Simulation summary

## orthorhombic Tm5Si2Sb2 (Cmce), neutral V_Tm defect, Wyckoff position 4a at (0, 0, 0), Tm-rich limit
r2SCAN results
formation energy: 1.8 eV

## cuprite (Cu2O), Mg_Cu-Na_Cu associate
HSE06 results
remark: the host may rearrange around Mg_Cu–Na_Cu(-1)
net spin moment (charge -1): 0 μB

## B0.938Mo0.062P (F-43m), random alloy
r2SCAN results
mean nearest neighbour distances (B–P): 1.98 Å
mean nearest neighbour distances (Mo–P): 2.27 Å

## trigonal CuPdBa6 (P-31c), (10-10) surface plane, a half layer of Ba4Pd2 termination above Ba4Cu
r2SCAN results
outer atoms move out from slab middle (Pd): -2.63 Å

## ZB InP, N_P-P_In associate
HSE06 results
binding energy (positive if they attract) (N_P(0) + P_In(+2) → N_P–P_In(+2)): -0.05 eV
binding energy (positive if they attract) (N_P(0) + P_In(0) → N_P–P_In(0)): 0.76 eV

## D03 Mg3La, (111) surface plane, La termination above Mg and, on the other side, Mg termination above Mg and Mg
r2SCAN results
mean surface energy: 1.00 J/m²
mean tensile surface stress averaged over directions: 1.0 N/m

## rhombohedral InBr3 (R-3), Mg_In defect
HSE06 results
remark: further charges may be stable
transition level above valence band (0/-1): 0.85 eV
transition level below conduction band (0/-1): 2.95 eV

## orthorhombic GaAg3Ba4 (Pmm2), (010) surface plane, Ba2AgGa termination above Ba2Ag2 and, on the other side, Ba2Ag2 termination above Ba2AgGa
r2SCAN results
mean surface energy: 0.49 J/m²
mean tensile surface stress averaged over directions: 0.4 N/m

## tetragonal AlGaAg2S4 (I-4), (101) surface plane, Ag termination above S, Ag, S and Ga, from the bulk band edges
HSE06 results
electron affinity: 3.6 eV

## monoclinic V2Ba2Te2O11 (P2_1/m), (100) surface plane, 2 O termination above 2 Ba, from the bulk band edges
r2SCAN results
ionization potential: 5.9 eV

## rhombohedral Ba3InB3O9 (R-3), (31-42) surface plane, Ba (out of Ba3B3O3) termination above O, a half layer of O, a half layer of O, Ba2B3O3 (out of Ba3B3O3) and 3 O
r2SCAN results
filled surface states above valence top: 0.80 eV
empty surface states below conduction bottom: 0.99 eV
tensile surface stress averaged over directions: 0.2 N/m

## monoclinic CsNH2SO3 (P2_1/c), (10-2) surface plane, a half layer of H termination above N, a half layer of H and O, from the bulk band edges
HSE06 results
ionization potential: 6.8 eV